Simulation summary

Calculations on a-Zn0.65Si0.15Al0.13Ga0.07O1.25 with r2SCAN+rVV10 (remark: a learned potential made the glass) yield a mass density of 4.499 g cm⁻³, a Young's modulus of elasticity of 88.0 GPa, a mean number of nearest neighbours around a cation of 4.17, an average bond length of 1.899 Å and a per-atom formation energy of -2.11 eV atom⁻¹.
Calculations on a-Ta0.42Ge0.28Ti0.19Zr0.11O2.21 with r2SCAN+rVV10 (remark: a learned potential made the glass) yield a mass density of 5.660 g cm⁻³, a Young's modulus of elasticity of 82.5 GPa, a mean number of nearest neighbours around a cation of 5.15, an average bond length of 1.915 Å and a per-atom formation energy of -2.78 eV atom⁻¹.